DFT results

crystal, space group, method, result
C15 NbCr2, Fd-3m, AM05, spin moment of Nb 0.00 μB; spin moment of Cr 0.00 μB
C14 Laves phase NbFe2, P63/mmc, rVV10, spin moment of Nb 0.10 μB; spin moment of Fe 1.37 μB
hexagonal NbCo₃, P6₃mc, optB86b-vdW, spin moment of Nb 0.21 μB; spin moment of Co 1.37 μB
GaNb4S8, F-43m, DFT (r2SCAN), spin moment of Nb 0.00 μB
NbMn2, P63/mmc, BEEF-vdW, spin moment of Nb 0.07 μB; spin moment of Mn 1.33 μB